DFT results

orthorhombic BeZn2S3 (space group Imm2), Cu(Be) center, 1 in 5; GGA-PBEsol (remark: doubtful); total spin magnetic moment of the cell: 0.334 Bohr magnetons; maximum local spin moment: 0.119 Bohr magnetons
SeS (space group P212121), N substituting for S (site 2 of 2), 1 in 16; TM; total spin magnetic moment of the cell: 1 Bohr magnetons; maximum local spin moment: 0.265 Bohr magnetons
ZrTiSnS6 (space group P3m1), neutral Sn interstitial, 36-atom cell; r²SCAN+rVV10 (remark: doubtful: the moment doesn't fit the electron count, so bands are partly filled on this k-mesh); total spin magnetic moment of the cell: 0.666 Bohr magnetons; maximum local spin moment: 0.070 Bohr magnetons
ZnSnSi2O7 (space group C2/c), Ga substituting for Zn, 1 in 4; r²SCAN+rVV10; total spin magnetic moment of the cell: 1 Bohr magnetons; maximum local spin moment: 0.217 Bohr magnetons
orthorhombic Ag3PSe4 (space group Pmn2_1), Bi(Se) center (site 1 of 3), 1 in 16; r²SCAN (remark: doubtful); total spin magnetic moment of the cell: 1 Bohr magnetons; maximum local spin moment: 0.272 Bohr magnetons
tetragonal RbLiTe (space group P4/nmm), Ba(Rb) center, 1 in 16; r²SCAN (remark: doubtful: the moment doesn't fit the electron count, so bands are partly filled on this k-mesh); total spin magnetic moment of the cell: 0.750 Bohr magnetons; maximum local spin moment: 0.204 Bohr magnetons
monoclinic YFe2O4 (space group C2/m), neutral V(Y) center, 28-atom cell; r²SCAN+rVV10 (remark: doubtful: the moment doesn't fit the electron count, so bands are partly filled on this k-mesh); total spin magnetic moment of the cell: 0.587 Bohr magnetons; maximum local spin moment: 3.738 Bohr magnetons
monoclinic Ni2VPO7 (space group Cm), neutral Vac(O) center (site 3 of 5), 33-atom cell; LDA; total spin magnetic moment of the cell: 12 Bohr magnetons; maximum local spin moment: 1.549 Bohr magnetons
cubic K2NaIrH6 (space group Fm-3m), Cd(Ir) center, 1 in 4; MS2; total spin magnetic moment of the cell: 1 Bohr magnetons; maximum local spin moment: 0.079 Bohr magnetons
orthorhombic In4NP3 (space group Amm2), neutral V(In) center (next to 4 P), 32-atom cell; r²SCAN+rVV10 (remark: doubtful: the moment doesn't fit the electron count, so bands are partly filled on this k-mesh); total spin magnetic moment of the cell: 0.778 Bohr magnetons; maximum local spin moment: 0.094 Bohr magnetons
rhombohedral GeSi11 (space group R3), N(Ge) center, 1 in 4; HSE06 (remark: doubtful); total spin magnetic moment of the cell: 0.260 Bohr magnetons; maximum local spin moment: 0.014 Bohr magnetons
triclinic SbBrCl3 (space group P1), neutral V(Br) center (site 1 of 2), 30-atom cell; rMS-RPBEl; total spin magnetic moment of the cell: 0.999 Bohr magnetons; maximum local spin moment: 0.215 Bohr magnetons
hexagonal Y3CuSiS7 (space group P6_3), As(S) center (site 2 of 3), 1 in 14; LDA (remark: doubtful); total spin magnetic moment of the cell: 0.000 Bohr magnetons; maximum local spin moment: 0.000 Bohr magnetons
CdZnO2 (space group Cm), Cu substituting for Cd (site 2 of 2), 25% Cu; PBEsol+U; total spin magnetic moment of the cell: 1 Bohr magnetons; maximum local spin moment: 0.658 Bohr magnetons
epsilon-InSe (space group P-6m2), Rh substituting for Se (site 1 of 2), 1 in 16; rVV10 (remark: doubtful); total spin magnetic moment of the cell: 0.310 Bohr magnetons; maximum local spin moment: 0.028 Bohr magnetons
tetragonal Cs2MoOCl5 (space group I4mm), F(O) center, 1 in 4; r²SCAN+D3(BJ)-ATM; total spin magnetic moment of the cell: 5 Bohr magnetons; maximum local spin moment: 1.195 Bohr magnetons
monoclinic InBiO4 (space group P2/c), neutral In(Bi) center, 24-atom cell; rMS-RPBEl; total spin magnetic moment of the cell: 2 Bohr magnetons; maximum local spin moment: 0.638 Bohr magnetons
Rb2SeF4Br2 (space group I4/mmm), neutral Br vacancy, 36-atom cell; GGA-PBEsol; total spin magnetic moment of the cell: 1 Bohr magnetons; maximum local spin moment: 0.263 Bohr magnetons
orthorhombic CsNaTiO3 (space group Cmcm), Br(O) center (6-fold site), 1 in 24; LDA; total spin magnetic moment of the cell: 1 Bohr magnetons; maximum local spin moment: 0.875 Bohr magnetons
In2AlPSb2 (space group P3m1), neutral Sb vacancy (site 1 of 4), 48-atom cell; r²SCAN (remark: doubtful); total spin magnetic moment of the cell: 0.335 Bohr magnetons; maximum local spin moment: 0.029 Bohr magnetons
tetragonal ordered CaSe0.5Te0.5 (space group P4/mmm), neutral V(Ca) center (next to 2 Se and 4 Te), 32-atom cell; GGA-PBEsol (remark: doubtful); total spin magnetic moment of the cell: 0.213 Bohr magnetons; maximum local spin moment: 0.025 Bohr magnetons
monoclinic ordered InP0.4Sb0.6 (space group Cm), neutral V(P) center (site 1 of 2), 40-atom cell; LDA (remark: doubtful); total spin magnetic moment of the cell: 0.011 Bohr magnetons; maximum local spin moment: 0.001 Bohr magnetons
rhombohedral CaLa2SnO6 (space group R-3), Ta(Sn) center, 1 in 4; AM05; total spin magnetic moment of the cell: 1 Bohr magnetons; maximum local spin moment: 0.435 Bohr magnetons
NaCl-type gallium nitride, Ag(Ga) center, 1 in 16; AM05 (remark: doubtful: the moment doesn't fit the electron count, so bands are partly filled on this k-mesh); total spin magnetic moment of the cell: 1.418 Bohr magnetons; maximum local spin moment: 0.327 Bohr magnetons